DFT results

Task: estimate the GGA-PBEsol result for Hg2Ag4SeSI4 (space group #8).
Answer: formation energy per atom -0.30 eV per atom

Task: estimate the PBEsol+D3(BJ) result for a freestanding sheet of InSeF (space group #12) (N = 2 layers).
Answer: electron affinity 4.52 eV

Task: estimate the GGA-PBEsol result for a neutral Al-on-Ir antisite (Al_Ir) (11-fold site) in Ir-Al compound Ir3Al4 (space group #166) (Al-rich environment, 28 atoms per supercell).
Answer: E_f -0.95 eV

Task: estimate the GGA-PBEsol result for the (110) surface of DyVO4 (space group I41/amd) (7.6 Å film) (remark: doubtful: the run may have ended in a false, metastable or unconverged electronic or spin state).
Answer: surface energy 0.72 J/m2

Task: estimate the r²SCAN result for the (10-11) facet of Mg-In compound Mg2In3 (space group #166) (thickness t = 11.5 Å).
Answer: surface energy 0.61 J/m2

Q: What does r2SCANh give for Ba3HfZrO7 (space group Cmcm)?
A: The calculated energy band gap is 4.74 eV.

Task: estimate the SevenNet-l3i5 (machine-learned potential) result for the Rh-Ni compound Rh3Ni4 (space group #139).
Answer: formation energy per atom 0.04 eV per atom

Task: estimate the GGA-PBEsol result for a neutral missing Pt atom (V_Pt) in In2ZnPdPt2Ti3 (space group #38) (simulation box of 27 atoms).
Answer: density of states within about 0.4 eV of the Fermi energy 0.738 states/eV per atom